Within r2SCAN+U, triclinic Fe₇O₈ in P1̄, no. 2 is found to have a magnetic moment per atom of 0.27 μB per atom.

Within r2SCAN meta-GGA, the (001) surface of CsCaBi in P4/nmm is found to have a surface energy of 0.12 J/m².

Within r2SCAN meta-GGA, the (001) surface of Pb2ZrTiO6 in I4mm (remark: may be polar) is found to have a surface energy of 1.49 J/m².

Within r2SCAN meta-GGA, orthorhombic Ca₃CdO₄ in Cmmm, no. 65 is found to have a magnetic moment per atom of 0.00 μB per atom.

Within r2SCAN+rVV10, monoclinic Er₄RhTe₃ in P2/c, no. 13 is found to have a V/N of 27.5 Å3/atom.

Within the RPA on formation and cohesion (on r2SCAN's orbitals), trigonal HfZr₂C₃ in P3̄m1, no. 164 (remark: from hcp Zr) is found to have a random-phase-approximation (RPA) formation energy of -1.03 eV/atom.

Within HSE06 hybrid DFT, orthorhombic ErAsTe in Pnma, no. 62 (remark: 4f levels left out) is found to have a theoretical lowest direct bandgap of 0.69 eV and a theoretical electronic band gap Eg with SOC included of 0.57 eV.

tetragonal GeSiS₄ in I4̄, no. 82 was studied in HSE06 hybrid DFT, where its theoretical band gap Eg equals 3.58 eV.

A (100)-oriented surface of triclinic Fe₁₃Ge₂ in P1̄, no. 2 was studied in GGA-PBEsol, where its vacuum work function equals 4.50 eV.

The (31-1) surface of Ho3Fe2Ge4 in C2/m was studied in r2SCAN meta-GGA, where its surface energy equals 1.10 J/m².

monoclinic ZnVO₃ in C2/c, no. 15 was studied in r2SCAN+U, where its volumetric mass density equals 5.06 g/cm³ and its formation energy with respect to competing phases equals 29 meV per atom.

rhombohedral Ba₃Pd₇B₂ in R3̄m, no. 166 was studied in r2SCAN+Gutzwiller, where its ratio of the Gutzwiller effective mass to the band mass equals 1.00, its Sommerfeld constant per mole of formula units from the Gutzwiller method equals 12.8 mJ/(mol K²) and its √⟨m_z²⟩ on the most magnetic site (DFT+Gutzwiller) equals 0.57 μB.

Sr2SnS4 in Ama2 was studied in G0W0@r2SCAN, where its offset of the lowest direct bandgap above the fundamental bandgap in one-shot GW before excitonic corrections equals 0.00 eV.

Within r2SCAN meta-GGA, orthorhombic SbO₂ in Pna2₁, no. 33 is found to have a volumetric mass density of 6.53 g/cm³, a formation energy with respect to competing phases of -83 meV per atom and a cohesive energy of 4.24 eV/atom. Measurements on it find a density of 6.64 g/cm³ (cervantite). Measurements on SbO2 (phase not stated) find a cohesive energy of 4.1853 eV per atom (0 K).

monoclinic Bi₂FeGaO₆ in Pc, no. 7 was studied in r2SCAN+U, where its magnetic moment per atom equals 0.00 μB per atom.

Within r2SCAN meta-GGA, tetragonal Co₅Al₄Ge in P4/mmm, no. 123 is found to have a bulk elastic modulus of 183 GPa.